First-principles data

Crystal & Symmetry & Theory & Mean distance from the Ta site to its first shell of neighbours [Å] \\
\hline
monoclinic HfTa & C2/m & DFT (PBEsol) & 3.014 \\
monoclinic PtSi4Ta2W & Pm & DFT (PBE) & 2.805 \\